Benchmark for Ir3Si5 (P21/c)

Density: calculated: r2SCAN 10.07 g/cm³; HSE06 10.2 g/cm³ | lab: 10.17 g/cm³ (monoclinic)
Band gap: calculated: HSE06 1.50 eV; r2SCAN 1.09 eV | lab: 1.2 eV (monoclinic, 300 K)